Simulation summary

PBEsol on HSE06 geometries gives Zr on Hf's site next to interstitial Cu in monoclinic HfO2 [P21/c] (charge 0, spin 1/2, about C1 symmetry, nucleus: Hf with 7 O at 2.07 to 2.27 Å and 1 Cu at 2.72 Å, 3.39 Å from the atom with the most spin) (remark: hardly checked against measurements for such a metal; this charge is never the stable one; the isotropic part lacks core polarization) a Hf-177 isotropic HFCC of -5.01 MHz and an axial part (A∥ − A_iso)/2 of the ¹⁷⁷Hf hyperfine tensor of 2.54 MHz.

DD-PBE0 on HSE06 geometries predicts that Al on Zr's site next to La on Zr's site in HfZrO4 [Pc] (polar orthorhombic phase, Hf and Zr in alternate (001) planes, charge -1, spin 1/2, about C1 symmetry, nucleus: Hf with 7 O at 2.05 to 2.30 Å, 2.14 Å from the atom with the most spin) (remark: this charge is never the stable one; the isotropic part lacks core polarization) has a Hf-177 isotropic HFCC of 6.85 MHz and an axial part (A∥ − A_iso)/2 of the ¹⁷⁷Hf hyperfine tensor of 3.16 MHz.

PBEsol on HSE06 geometries predicts that a substitutional iron impurity at the hafnium site in zircon-type hafnium silicate (charge +1, spin 7/2, about C1 symmetry, nucleus: Hf with 8 O at 2.06 to 2.30 Å, 3.84 Å from the atom with the most spin) (remark: hardly checked against measurements for such a metal; not a gapped ground state in this method; the isotropic part lacks core polarization) has a Hf-177 isotropic HFCC of -1.74 MHz and an axial part (A∥ − A_iso)/2 of the ¹⁷⁷Hf hyperfine tensor of -0.10 MHz.

HSE06 gives a substitutional hafnium impurity at the aluminum site complexed with a substitutional zirconium impurity at the aluminum site in w-aluminum nitride (charge +1, spin 1/2, about C1 symmetry, nucleus: Hf with 4 N at 2.03 to 2.08 Å, part of the defect, 3.05 Å from the atom with the most spin) (remark: hardly checked against measurements for such a metal; the isotropic part lacks core polarization) a Hf-177 isotropic HFCC of 35.3 MHz and an axial part (A∥ − A_iso)/2 of the ¹⁷⁷Hf hyperfine tensor of 23.4 MHz.